First-principles data

r2SCAN+rVV10 on r2SCAN geometries run on Rh (Fm-3m), cleavage through a sheet of Mn on Rh sites in the (111) plane, 4.0 Mn per nm² or 1 per 4 primitive cells of the plane, neutral cell, cut between atomic planes 2.19 Å apart (remark: the same calculation in r2SCAN missed its lab check; r2SCAN probably overstates the clean faces' magnetism) finished: change in the relaxed work of separation per Mn atom (its segregation energy from the crystal to the new surface, negative if it embrittles) = -0.24 eV, relative change in the relaxed work of separation (from the pure crystal's) = -2.8 %